{"compound": "trigonal NaMgAuF6", "space_group": "P312", "method": "DFT-PBEsol", "E_f [eV per atom]": -2.11}
{"compound": "Ga4GeO4", "space_group": "I-4", "method": "DFT (r2SCAN)", "harmonic average of the effective mass of holes over crystal directions [m0]": 2.257}
{"compound": "tetragonal RbMgTlF4", "space_group": "I4mm", "system": "(001)-plane biaxial strain: +2.4%", "method": "DFT (r2SCAN)", "ε(0)": 16.4}
{"compound": "LaYO2H2", "space_group": "P-4m2", "system": "1 + 1 superlattice", "method": "DFT (LDA)", "one-third of the trace of the high-frequency dielectric tensor": 5.062, "direction-averaged n(0)": 2.250, "birefringence (ne − no)": 0.000}
{"compound": "cubic TiIrRhGa", "space_group": "F-43m", "method": "MACE-MPA-0 (machine-learned potential)", "remark": "doubtful: the cell is unstable against strain in DFT", "elastic tensor component C11 [GPa]": 215.9, "elastic tensor component C12 [GPa]": 220.7, "elastic tensor component C44 [GPa]": 100.7}
{"compound": "tetragonal MnRh2Al3", "space_group": "P4/mmm", "system": "(001)-plane biaxial strain: +0.75%", "method": "DFT (r2SCAN)", "DOS within ~0.2 eV of EF [states/eV per atom]": 0.275, "spin polarisation near the Fermi level [%]": 13.35, "highest spin moment of any atom [μ_B]": 3.048, "elastic strain energy [meV/atom]": 1.232, "mean in-plane stress (negative in compression) [GPa]": 1.697}
{"compound": "orthorhombic LuAlTa2O8", "space_group": "Cmmm", "method": "DFT (r2SCAN)", "V/N [Å³/atom]": 11.6}
{"compound": "tetragonal Ag2ZnSiS4", "space_group": "I-4", "method": "PET-OMat-S (machine-learned potential)", "V/N [Å³/atom]": 21.3}
{"compound": "rhombohedral SnZnSe2", "space_group": "R3m", "system": "at 1 gigapascals", "method": "GLLB-SC", "calculated bandgap [eV]": 1.03}
{"compound": "tetragonal In2BiSb", "space_group": "P4mm", "method": "hybrid DFT (HSE06)", "calculated bandgap [eV]": 0.00}
{"compound": "Ba6In4AsP7", "space_group": "P1", "method": "DFT (r2SCAN)", "V/N [Å³/atom]": 30.7}
{"compound": "orthorhombic As2Te5", "space_group": "Fdd2", "method": "DFT (r2SCAN)", "remark": "doubtful: it relaxed to a cell whose proportions differ from the given one's by over 8%", "E_f [eV per atom]": 0.07}
{"compound": "cubic LiTiRuSb", "space_group": "F-43m", "method": "DFT (r2SCAN)", "E_f [eV per atom]": -0.64}
{"compound": "tetragonal ordered Sc0.5Al0.5N", "space_group": "P-4m2", "system": "(001)-plane biaxial strain: +2%", "method": "DFT-PBEsol", "V/N [Å³/atom]": 12.5}
{"compound": "monoclinic SbSO3F", "space_group": "P2_1/m", "method": "N12", "harmonic average of the effective mass of holes over crystal directions [m0]": 1.814}
{"compound": "tetragonal ordered Cs0.25K0.75H", "space_group": "I4/mmm", "method": "DFT (LDA)", "frequency of the lowest Γ-point optical mode (negative values denote imaginary frequencies) [cm^-1]": -55.74}
{"compound": "orthorhombic ZrPt", "space_group": "Pmma", "system": "fixed TiPt cell", "method": "PET-OMat-S (machine-learned potential)", "frequency of the lowest Γ-point optical mode (negative values denote imaginary frequencies) [cm^-1]": 88.48}
{"compound": "ScHfZn4", "space_group": "P4/mmm", "method": "r2SCAN+SOC", "DOS within ~0.2 eV of EF [states/eV per atom]": 0.610}
{"compound": "trigonal Ca3S2Se", "space_group": "P-3m1", "method": "DFT (r2SCAN)", "frequency of the lowest Γ-point optical mode (negative values denote imaginary frequencies) [cm^-1]": 111.9, "isotropic average of the lattice thermal conductivity tensor at 300 K [W/m·K]": 10.62, "κ_lat ⊥ c at 300 K [W/m·K]": 11.20, "κph ∥ c at 300 K [W/m·K]": 9.441, "average lattice thermal conductivity of the isotopically pure crystal at 300 K [W/m·K]": 11.25}
{"compound": "Pb2Mg2S3Se", "space_group": "Pmm2", "method": "WC", "E_f [eV per atom]": -0.85}
{"compound": "trigonal AlBPSb", "space_group": "P3m1", "system": "+2% (0001) biaxial strain, out-of-plane dimension fixed", "method": "r2SCAN+D3(BJ)", "calculated bandgap [eV]": 0.97}
{"compound": "orthorhombic sulphur dioxide", "space_group": "P2_12_12_1", "system": "at 2 gigapascals", "method": "HSE06+D3(BJ)", "calculated bandgap [eV]": 3.94}
{"compound": "MgTiRhIn", "space_group": "F-43m", "system": "on the lattice of MgTiRhAl", "method": "DD-r2SCANH", "calculated bandgap [eV]": 0.97}
{"compound": "YNiAuZn", "space_group": "R3m", "system": "+2.25% biaxial strain in the (0001) plane", "method": "DFT-PBEsol", "V/N [Å³/atom]": 18.1}
{"compound": "GaAlNP", "space_group": "R3m", "system": "at 2 GPa", "method": "MACE-MPA-0 (machine-learned potential)", "V/N [Å³/atom]": 15.5}
{"compound": "orthorhombic Sc4Fe3RuIn4", "space_group": "Imm2", "method": "PET-OMat-S (machine-learned potential)", "E_f [eV per atom]": -0.18}
{"compound": "NaLi2BiBr6", "space_group": "R-3", "system": "+2.25% biaxial strain in the (0001) plane", "method": "r2SCAN+SOC", "V/N [Å³/atom]": 30.0}
{"compound": "tetragonal Ga2AlNP2", "space_group": "I-4m2", "system": "[001] axis strained uniaxially by +1.5%", "method": "hybrid DFT (HSE06)", "calculated smallest direct gap [eV]": 1.403}
{"compound": "orthorhombic TiRu2RhAl2", "space_group": "Cmmm", "system": "[010] axis strained uniaxially by +1.2%", "method": "DFT-PBEsol", "frequency of the lowest Γ-point optical mode (negative values denote imaginary frequencies) [cm^-1]": 131.5}
{"compound": "triclinic Hf2NbV5S12", "space_group": "P1", "system": "(001)-plane biaxial strain: +1.2%", "method": "DFT-PBEsol", "V/N [Å³/atom]": 19.0}
{"compound": "monoclinic Na3AgBr3I", "space_group": "Cm", "method": "r2SCAN+D3(BJ)-ATM", "one-third of the trace of the high-frequency dielectric tensor": 2.651, "direction-averaged n(0)": 1.628}
{"compound": "monoclinic Ta3Mo5", "space_group": "C2", "method": "HSEsol", "calculated bandgap [eV]": 0.00}